Calculated properties

| Crystal | Space group | System | Theory | Remark | Bulk modulus [GPa] |
|---|---|---|---|---|---|
| BaHfNb2O8 | P-3m1 | - | DFT (r2SCAN) | - | 66 |
| CoAgRu6 | P2/m | - | DFT (PBEsol) | - | 276 |
| Br6 I1 Rb1 | #166 | - | PET-MAD-S 1.6 (machine-learned potential) | - | 10 |
| AuAgZn2 | Fm-3m | - | vdW-DF-cx | - | 145 |
| Ag5 Co6 Nb1 | #65 | - | DFT (r2SCAN) | doubtful | 129 |
| ordered Mg₀.₂₅Zn₀.₇₅Pd | #123 | - | hybrid DFT (HSE06) | - | 132 |
| Au2 Mn1 Rh5 | #139 | - | MACE-MPA-0 (machine-learned potential) | not the ground state | 185 |
| C3 Hf2 O1 Sn2 | #166 | at p = 15 GPa | DFT (r2SCAN) | - | 246 |
| Lu2 Mg5 Pr1 | #139 | - | PET-OMat-S (machine-learned potential) | - | 39 |
| C2 Ge2 Ti1 Zr3 | #156 | - | DFT (r2SCAN) | - | 153 |
| Co4 Ni2 Pd3 | #12 | - | EAM (force field) | - | 170 |
| Al3 Mn4 Ti2 | #164 | - | PET-OMat-S (machine-learned potential) | - | 146 |
| Ag3 Au2 | #139 | - | EAM (force field) | - | 121 |
| ScTi2In3 | Cmmm | - | PET-MAD-S 1.6 (machine-learned potential) | - | 78 |
| Al1 Ru1 Ta1 | #51 | - | DFT (r2SCAN) | - | 195 |
| N3 Ta2 Ti2 | #139 | - | PET-OMat-S (machine-learned potential) | - | 277 |
| CrCo5 | P4/mmm | - | MEAM (force field) | - | 195 |
| Al4 As1 In3 Sb6 | #160 | - | PET-OMAD-S (machine-learned potential) | - | 49 |
| delafossite AgAlO2 | R-3m | - | DFT (r2SCAN) | - | 175 |
| Cu1 Ni1 Si1 Sr1 | #186 | - | MACE-MPA-0 (machine-learned potential) | - | 64 |
| Ga3Al5PAs7 | Pm | - | MACE-MPA-0 (machine-learned potential) | - | 79 |
| Ag1 Al1 Cu1 Lu1 | #216 | - | DFT (r2SCAN) | - | 105 |
| Al5 Cu2 Ni2 Pt1 | #99 | - | hybrid DFT (HSE06) | - | 150 |
| Br6 Rb1 V1 | #216 | - | DFT (PBEsol) | - | 10 |
| Au3 Ca4 Ni1 | #25 | - | PET-OMat-S (machine-learned potential) | - | 47 |
| Sn3 Ta2 Ti3 Zr1 | #38 | constrained to the Hf₂ZrTi₃Sn₃ lattice | DFT (PBEsol) | - | 113 |
| Co5 Cu2 Ni3 | #38 | - | EAM (force field) | - | 167 |
| ScMnAl | Imma | - | MACE-MPA-0 (machine-learned potential) | - | 86 |
| B1 Ga2 In1 P4 | #160 | - | PET-OMat-S (machine-learned potential) | - | 78 |
| Al8 Co1 Ga4 Pt1 Y2 | #139 | - | SevenNet-l3i5 (machine-learned potential) | - | 91 |
| Co1 Cu1 H6 K2 | #164 | - | MACE-MPA-0 (machine-learned potential) | - | 32 |
| Cd1 In1 Pd1 Pt1 | #47 | - | PET-OMAD-S (machine-learned potential) | - | 140 |